DFT results

crystal & space group & method & C_abs/V of a small sphere in water (400–700 nm) [μm²/μm³] & C_abs/V of a small sphere in water (700–1350 nm) [μm²/μm³] \\
\hline
Mg6Ir & Cmcm & r2SCAN meta-GGA & 16 & 3.9 \\